- Ti5Al2C3 (0001) (R-3m) grown on AlSb (110) (F-43m): r2SCAN+rVV10 shortest distance across 2.65 Å, interface dipole 0.41 eV
- CuSe2 (010) (Pnnm) grown on ScAl3N4 (010) (Cm) [wurtzite (11-20)]: r2SCAN+rVV10 shortest distance across 1.97 Å, interface dipole 1.16 eV
- Co2Si (001) (Pnma) grown on BaMgF4 (010) (Cmc21): r2SCAN+rVV10 shortest distance across 2.11 Å, interface dipole 0.90 eV
- Hf3Te2 (001) (I4/mmm) grown on V2O5 (001) (P21/m): r2SCAN+rVV10 shortest distance across 2.18 Å, interface dipole -3.18 eV